Simulation summary

Formula; Case; Theory; β angle [deg]; Volume per cation site [Å^3]
La-P co-doped m-HfO2 (P21/c), 3.12 cat% La and 3.12 cat% P; stress-free, one quasi-random Hf30LaPO64 cell; r2SCAN+rVV10; 98.7; 34.97